Simulation summary

formula, space group, theory, remark, energy relative to the Pnma structure [meV/atom]
CaH2, Fm-3m, WC, doubtful: it includes the strain energy of another functional's geometry, 44.89
silver thallium telluride (AgTlTe), P-6m2, r2SCAN+SOC, doubtful: it includes the strain energy of another functional's geometry, 26.80
anatase-type ZrO2, -, PET-OMat-S (machine-learned potential), -, -99.76
yttrium scandium oxide (YScO3), Imma, HSE06 hybrid DFT, doubtful: it includes the strain energy of another functional's geometry, 66.35
rutile SnO2, P42/mnm, SCAN+rVV10, -, -164.8
Ca2 O4 Si1, C2/c, MACE-MPA-0 (machine-learned potential), -, 57.44